Calculated properties

SnAu₂La₂ (space group P4/mbm) by r2SCAN -> average Bader volume of La 22.4 Å³, average Bader volume of Au 28.0 Å³, average Bader volume of Sn 32.9 Å³
TiPbO₃ (space group Imma) by r2SCAN -> average Bader volume of Pb 18.5 Å³, average Bader volume of Ti 6.8 Å³, average Bader volume of O 11.9 Å³
HgCu₂GeSe₂S₂ (space group C2) by r2SCAN -> average Bader volume of Cu 14.6 Å³, average Bader volume of Hg 24.8 Å³, average Bader volume of Ge 15.2 Å³, average Bader volume of Se 27.4 Å³, average Bader volume of S 24.0 Å³
Ru₃Y₂ (space group Cmce) by r2SCAN -> average Bader volume of Y 15.6 Å³, average Bader volume of Ru 22.9 Å³